Simulation summary

We ran r²SCAN on Ca1 Li2 Sn1 in Fm-3m and found that its formation energy from the elements is -0.6 eV per atom. Measurements on B2 S3 (phase not stated) find a formation enthalpy of -252.2 kJ/mol (298.15 K). When B2 S3 in R-3 is calculated with optB86b-vdW, the formation energy from the elements is -0.4 eV per atom. When Cu1 Ge2 Ir1 in Pnnm is calculated with r²SCAN, the formation energy from the elements is -0.2 eV per atom. When Si in P-3m1 is calculated with r²SCAN, the formation energy from the elements is 0.1 eV per atom. When In4 S4 Ti1 in P2<sub>1</sub>/c is calculated with r2SCAN+rVV10, the formation energy from the elements is -0.7 eV per atom. We ran r²SCAN on Ca3 O8 Ta2 in I4<sub>1</sub>/a and found that its formation energy from the elements is -3.3 eV per atom. When Br1 Cs6 F35 Nb1 Ta5 in P1 is calculated with r2SCAN+rVV10, the formation energy from the elements is -3.5 eV per atom. We ran r2SCAN+U on Y2AlCrO6 in P21/c and found that its formation energy from the elements is -3.5 eV per atom. When S9 V5 in P-3m1 is calculated with r²SCAN, the formation energy from the elements is -1.1 eV per atom. We ran r²SCAN on Al1 Nb1 Ti2 in I4/mmm and found that its formation energy from the elements is -0.2 eV per atom. We ran r²SCAN on Y3IrS6 in Ia-3 and found that its formation energy from the elements is -1.8 eV per atom. When Al2 Cu3 La1 in Cmmm is calculated with r²SCAN, the formation energy from the elements is -0.4 eV per atom. When B2 Bi1 Sc2 in P-6m2 is calculated with r²SCAN, the formation energy from the elements is -0.7 eV per atom. When B2 Ca1 Ni3 in P6/mmm is calculated with r²SCAN, the formation energy from the elements is -0.3 eV per atom. We ran r²SCAN on Ga1 K1 O2 in I-42d and found that its formation energy from the elements is -2.0 eV per atom. We ran r2SCAN+rVV10 on Bi1 Hf1 Ta2 in P4/nmm and found that its formation energy from the elements is 0.0 eV per atom. We ran r2SCAN+rVV10 on Bi2 Sr1 Th1 in R-3m and found that its formation energy from the elements is -1.0 eV per atom. We ran r2SCAN+rVV10 on YSc3Rh4Te4 in P-43m and found that its formation energy from the elements is -1.2 eV per atom. When Hf2 N23 Y19 in P4/mmm is calculated with r²SCAN, the formation energy from the elements is -1.8 eV per atom. When Mn1 Mo11 O48 Y1 Zr5 in Cm is calculated with r2SCAN+rVV10, the formation energy from the elements is -2.5 eV per atom. We ran r2SCAN+D4 on Bi1 Cl1 O2 Zn1 in P4mm and found that its formation energy from the elements is -1.5 eV per atom. We ran r²SCAN on Ni5 Pd4 Zr3 in Amm2 and found that its formation energy from the elements is -0.6 eV per atom. When In1 Li13 Nb14 O28 in P-3 is calculated with r²SCAN, the formation energy from the elements is -2.5 eV per atom. In experiments on VB2 (P6/mmm), the formation enthalpy is -203.9 kJ/mol (hexagonal). When hexagonal VB<sub>2</sub> is calculated with r²SCAN, the formation energy from the elements is -0.8 eV per atom.